{"formula": "S at the coincidence interface of Mo(110) with two sheets of graphene", "case": "one solute atom per 1.12 nm², matched at 16:22 surface cells, rotated by 6.2°, graphene strained by -0.1% and -2.6%", "xc": "RPBE+D4", "remark": "the same calculation in r2SCAN missed its lab check; an idealized interface, with no sites tried inside the graphene; its dispersion energy is unsure; its electronic state is unsure", "Rice-Wang change in the work of separation per solute atom (negative if embrittling) (solute on the graphene fracture surface) [eV]": 3.88}
{"formula": "V at the coincidence interface of Cu(111) with N-terminated TiN(111)", "case": "one solute atom per 0.66 nm², matched at 4:3 surface cells, rotated by 30°, TiN strained by -2.4% and -2.4%", "xc": "r²SCAN", "remark": "this method missed its lab check; an idealized interface, with no sites tried inside the TiN; the two sides sheared, so it depends on the coverage", "Rice-Wang change in the work of separation per solute atom (negative if embrittling) (solute on the TiN fracture surface) [eV]": -1.44, "change in the work of separation per area (solute on the TiN fracture surface) [J/m²]": -0.35}
{"formula": "ruthenium at the coincidence-lattice interface of rhodium (111) with the nitrogen-terminated (111) face of TiN", "case": "1.00 nm² of interface per solute atom, surface cell ratio 16:13, relative rotation 13.9°, residual TiN strain -0.4% / -0.4%", "xc": "r²SCAN", "remark": "this method missed its lab check; an idealized interface, with no sites tried inside the TiN; the host has moments that may be an artifact", "Rice-Wang change in the work of separation per solute atom (negative if embrittling) (solute on the Rh fracture surface) [eV]": 0.01, "change in the work of separation per area (solute on the Rh fracture surface) [J/m²]": 0.00}
{"formula": "Zr substituting for Al at the Σ3 (111)[1-10] symmetric tilt grain boundary in RhAl with the CsCl structure", "case": "0.61 nm² per solute atom", "xc": "r²SCAN", "remark": "not checked against measurements; the fracture surfaces are metastable", "Rice-Wang change in the work of separation per solute atom (negative if embrittling) (solute at its most stable site on either fracture surface) [eV]": -0.87, "change in the work of separation per area (solute at its most stable site on either fracture surface) [J/m²]": -0.23, "free-surface segregation energy from a substitutional site in bulk RhAl (negative if bound) (solute at its most stable site on either fracture surface) [eV]": -1.17}
{"formula": "V in hcp Ru at the symmetric tilt grain boundary with boundary plane (10-12) and rotation axis [1-210]", "case": "0.69 nm² per solute atom", "xc": "r²SCAN", "remark": "only its sign was checked against measurements", "Rice-Wang change in the work of separation per solute atom (negative if embrittling) (solute left where the cleavage finds it) [eV]": 0.33, "change in the work of separation per area (solute left where the cleavage finds it) [J/m²]": 0.08}
{"formula": "solute Zr at the Mo(110)/bcc-Ta(110) CSL heterointerface", "case": "one solute per 0.63 nm² of interface, lattice-matched at 9:8 surface cells with a 19.5° twist, mismatch strain of 1.1% and 1.1% taken up by Ta", "xc": "RPBE", "remark": "the same calculation in r2SCAN missed its lab check; an idealized interface, with no sites tried inside the Ta; an atom of the conductor has entered the other material", "Rice-Wang change in the work of separation per solute atom (negative if embrittling) (solute on the Mo fracture surface) [eV]": -1.02}
{"formula": "Ni at the Σ5 (001) twist grain boundary in bcc Mo", "case": "one solute atom per 0.99 nm²", "xc": "r²SCAN", "remark": "only its sign was checked against measurements", "Rice-Wang change in the work of separation per solute atom (negative if embrittling) (solute at its most stable site on either fracture surface) [eV]": -0.34, "change in the work of separation per area (solute at its most stable site on either fracture surface) [J/m²]": -0.05}
{"formula": "Co_Ti substitutional defect at the coherent heterointerface of C54 TiSi2(001) and α-quartz SiO2(0001) (O-terminated)", "case": "interfacial area of 0.59 nm² per solute, 1:1 surface-cell matching, rotated 0.1°, strains of -2.9% and -3.4% applied to SiO2, a the shortest and c the longest lattice axis", "xc": "r²SCAN", "remark": "this method missed its lab check; an idealized interface, with no sites tried inside the SiO2; the host has moments that may be an artifact; the conductor would break within itself first; the fracture surfaces are metastable; the bare oxygen-rich face may have a lower form", "Rice-Wang change in the work of separation per solute atom (negative if embrittling) (solute on the TiSi2 fracture surface) [eV]": -1.10, "change in the work of separation per area (solute on the TiSi2 fracture surface) [J/m²]": -0.30}
{"formula": "sigma-5 (310)[001] symmetric tilt grain boundary in fcc Cu with V impurity", "case": "0.81 nm² per solute atom", "xc": "PBEsol", "remark": "only its sign in r2SCAN was checked against measurements", "Rice-Wang change in the work of separation per solute atom (negative if embrittling) (solute left where the cleavage finds it) [eV]": 0.91}
{"formula": "In at the coincidence boundary between Mo (110) and TiN (001)", "case": "0.84 nm² of interface per solute atom, surface cell ratio 12:10, relative rotation 26.2°, residual TiN strain -1.9% / -4.1%", "xc": "PBEsol", "remark": "the same calculation in r2SCAN missed its lab check; an idealized interface, with no sites tried inside the TiN; the fracture surfaces are metastable", "Rice-Wang change in the work of separation per solute atom (negative if embrittling) (solute on the TiN fracture surface) [eV]": 0.62}
{"formula": "interstitial B at the RhAl(110)/O-terminated α-quartz SiO2(0001) interface", "case": "1.25 nm² of interface per solute atom, surface cell ratio 10:6, relative rotation 0°, residual SiO2 strain 0.9% / -1.1%", "xc": "r²SCAN", "remark": "this method missed its lab check; an idealized interface, with no sites tried inside the SiO2; the partner has distorted; a lower structure may exist; the fracture surfaces are metastable; the conductor would break within itself first; the bare oxygen-rich face may have a lower form", "Rice-Wang change in the work of separation per solute atom (negative if embrittling) (solute on the RhAl fracture surface) [eV]": 0.52, "change in the work of separation per area (solute on the RhAl fracture surface) [J/m²]": 0.07}
{"formula": "interstitial B at the Al-terminated θ-CuAl2(001)/Ta-terminated WC-type TaN(0001) coincidence interface", "case": "1.08 nm² of interface per solute atom, surface cell ratio 3:15, relative rotation 15°, residual TaN strain 0.1% / -3.7%", "xc": "PBEsol", "remark": "the same calculation in r2SCAN missed its lab check; an idealized interface, with no sites tried inside the TaN; the fracture surfaces are metastable; may depend strongly on the coverage; the conductor would break within itself first", "Rice-Wang change in the work of separation per solute atom (negative if embrittling) (solute on the TaN fracture surface) [eV]": 0.04}